Computed values

When Br₃GeI₃Na₂Sn (R3, No. 146) (treated as non-magnetic) is calculated with r²SCAN+rVV10, the cell volume per atom is 33.9 Å³/atom.